Simulation summary

A Si atom (in H2ISi; bonded to 2 H and I, and to O of the surface) of the adsorbed product of the step O-H* + SiH2I2 → O-SiH2I* + HI on low-cristobalite SiO2 (101) facet terminated by single silanols at 4.9/nm² (surface coverage 0.61 nm⁻²) was studied in r2SCAN ΔSCF on r2SCAN+rVV10 geometries (remark: its lab check passed, but had no case like this; the product may have lower forms), where its binding energy Eb of the silicon 2p3/2 level with respect to the vacuum level of the surface without adsorbates (calibrated to one measured line) equals 107.84 eV, its Si 2p3/2 binding energy shift relative to the substrate peak equals -0.81 eV, its Si 2p3/2 BE shift from the substrate line (initial-state part only) equals -0.42 eV and its Si 2p3/2 final-state shift vs. the substrate line equals -0.39 eV.
(La,Sc):Hf0.5Zr0.5O2, tetragonal P42/nmc, 6.25% La plus 6.25% Sc cation-site substitution with compensating vacancies on 3.12% of O sites (fully relaxed Hf14Zr14La2Sc2O62 supercell, one special quasi-random structure) was studied in r²SCAN (remark: not checked against measurements), where its theoretical bandgap energy (counting any defect levels) equals 4.4 eV.